First-principles data

r2SCAN predicts that ordered Sr0.75Ca0.25S (#65) has a ρ of 3.38 g/cm^3, an energy above the convex hull of competing phases of 14 meV atom⁻¹ and a cohesive energy (E_coh) of 4.86 eV per atom.